Calculated properties

With DFT (r2SCAN), we obtain for monoclinic Cu2CdSiS4 [Pc] a calculated energy band gap of 1.62 eV. In experiments on Cu2CdSiS4 (wurtz-stannite, Pmn21), the band gap is 2.45 eV (300 K, indirect).
Calculations on orthorhombic lithium metazirconate [Fddd] with DFT (r2SCAN) yield a net spin moment of 0.00 μB/atom.
With DFT (PBEsol), we obtain for tetragonal LaCuSb2 [P4/nmm] a net spin moment of 0.00 μB/atom.
Calculations on YCu2ScTeSe3 [P63mc] with hybrid DFT (HSE06) yield a calculated energy band gap of 1.33 eV.
Calculations on triclinic In14NbTe14 [P-1] with hybrid DFT (HSE06) yield a calculated minimum direct band gap of 0.65 eV.
With DFT (r2SCAN), we obtain for orthorhombic SrTa6O16 [Amm2] a net spin moment of 0.00 μB/atom.
With hybrid DFT (HSE06), we obtain for scheelite-type lutetium arsenate a calculated energy band gap of 5.82 eV.
Calculations on Ac2MgGeO6 [R-3] with DFT (r2SCAN) yield a net spin moment of 0.00 μB/atom.